Calculated properties

- thortveitite-type Mn2P2O7 in C2/m, (010) surface, ending in Mn over 2 O: r²SCAN+U calculated gap at face 3.45 eV
- WSe2 (tungsten diselenide) in P-6m2, #187: HSE calculated layer band gap 2.04 eV
- CoxRh1−xAl (x = 0.5) in Pm-3m, #221, statistically disordered mixed crystal: r²SCAN volume 12 Å³/atom
- Zr-Al-Pb compound Zr5AlPb3 in P6_3/mcm, #193, (0001) face, outermost layer Zr2Al, subsurface Zr3Pb3: r²SCAN work function 3.3 eV
- Rb2NaHoF6 in I4/m, Nd on Na's site, in the growth that favours it most: r²SCAN with HSE06 band edges formation energy with Fermi level at valence band top (charge +2) -12.65 eV, formation energy with Fermi level at valence band top (charge +1) -5.45 eV, formation energy with Fermi level at valence band top (charge 0) 2.50 eV, formation energy with Fermi level at valence band top (charge -1) 10.74 eV, formation energy with Fermi level at valence band top (charge -2) 19.95 eV
- Cu2HgGe0.6Sn0.4S4 in I-42m, #121, statistically disordered mixed crystal: r²SCAN mean nearest neighbour distances (Ge–S) 2.26 Å, mean nearest neighbour distances (Sn–S) 2.43 Å
- NbP2 in C2/m, (20-1) surface, ending in P over P and Nb: r²SCAN surface energy 1.5 J/m2
- hexagonal La2O3 in P-3m1, Hf on La's site next to Si on La's site: HSE (remark: the host may rearrange around Hf_La–Si_La(+4)) net spin moment (charge +4) 2 μB
- O12 P3 Rb1 Sn2 in R-3, #148, vacancy on the oxygen sublattice (VO), Wyckoff site 18f, x = 0.03, y = 0.83, z = 0.1: r²SCAN with HSE06 band edges unpaired electrons (charge +2) 0.00, unpaired electrons (charge 0) 0.00, unpaired electrons (charge -1) 1, unpaired electrons (charge -2) 0.00
- L21 Pd2TiSn, neutral vacancy on the titanium sublattice (VTi), Ti-rich conditions: r²SCAN (remark: Another defect let the crystal relax to a form that is 5 meV per atom lower, so the crystal may be unstable, though in a metal so small a gain may come from the sampling of k-points) unrelaxed formation energy 1.47 eV, change of net moment 0.0 μB
- magnesium iridium aluminum boride Mg2Ir5AlB2 in P4/mbm, #127, (210) face, outermost layer Mg, subsurface IrAl (out of Ir3Al) and Mg: r²SCAN work function 4.4 eV
- pseudocubic Si3P4 in P-43m, (110) surface, ending in half a plane of SiP2 over P: r²SCAN surface energy 1.0 J/m2